Formula; System; Method; Remark; Result
bare TiN(100); "reaction [C6H6N]* + SiH3(NSi2H6) → NSi2H6* + [C6H6N]SiH3 at a full inhibitor layer of aniline (bound by aniline → C6H6N* + ½ H2; 4.5 per nm²), 1.78 nm² cell, gas at 10 Pa"; transition-state theory on r²SCAN+rVV10; "not checked against measurements; a higher saddle may lie on the way; from a constrained structure, not a true saddle; its electronic state is in doubt; other bonds change too; the top may be a constrained point on the way into the layer; with estimated vibrations"; "log10 of the prefactor of the reaction from the adsorbed state in s⁻¹ (250 °C) 8.5; log10 of the rate constant of the reaction from the adsorbed state in s⁻¹ (250 °C) -18.3"
bare W(110); "reaction [C5H7O2]* + HfCl4 → Cl* + [C5H7O2]HfCl3* at a full inhibitor layer of acetylacetone (enol) (bound by Hacac → C5H7O2* + ½ H2; 2.7 per nm²), 1.48 nm² cell, gas at 10 Pa"; transition-state theory on r²SCAN+rVV10; "not checked against measurements; a higher saddle may lie on the way; an unconfirmed saddle; with estimated vibrations"; log10 of the prefactor of the reaction from the adsorbed state in s⁻¹ (250 °C) 11.3
bare Cu(111); "reaction Ru(tmm)(CO)3 → Ru(tmm)(CO)2* + CO* (Ru(tmm)(CO)3 = tricarbonyl(trimethylenemethane)ruthenium) at a full inhibitor layer of ethanol (bound by EtOH → C2H5O* + ½ H2; 4.7 per nm²), 1.48 nm² cell, gas at 10 Pa"; transition-state theory on r²SCAN+rVV10; "not checked against measurements; the inhibitors move aside, over an unknown barrier; the top may be a constrained point on the way into the layer; with estimated vibrations"; "log10 of the prefactor of the reaction from the adsorbed state in s⁻¹ (250 °C) 12.6; log10 of the rate constant of the reaction from the adsorbed state in s⁻¹ (250 °C) 2.9; log10 of the reverse rate constant in s⁻¹ (250 °C) 7.4; log10 of the forward rate per site in s⁻¹, ignoring the reverse reaction (250 °C) -7.8"
dried amorphous SiO2 with 1.4 × 10¹⁴ free OH/cm² and strained, exposed surface Si; "reaction Ru(tmm)(CO)3 → Ru(tmm)(CO)2* + CO (Ru(tmm)(CO)3 = tricarbonyl(trimethylenemethane)ruthenium) at a full inhibitor layer of butanethiol (bound by BuSH → C4H9S* + H*; 0.7 per nm²), A = 1.45 nm², P = 10 Pa"; transition-state theory on r²SCAN+rVV10; "not checked against measurements; an unconfirmed saddle; one patch of a glass that a learned potential made; the slab has a lower form; with estimated vibrations"; log10 of the prefactor of the reaction from the adsorbed state in s⁻¹ (250 °C) 12.6